non-crystalline Si-La-O-N (cation ratio Si:La = 94:6, N/(N+O) = 0.48) by r2SCAN meta-GGA (remark: a learned potential made the glass) → low-frequency dielectric constant 7.258
amorphous Si37Ge23Te40 by r²SCAN+rVV10 (remark: a learned potential made the glass; its conductivities tend to be high) → 300 K min. thermal conductivity (Cahill-Pohl) 0.39 W m-1 K-1, Cahill–Pohl κ_min in the high-temperature limit 0.40 W m-1 K-1, longitudinal sound velocity 3.18 km/s, vT 1.83 km/s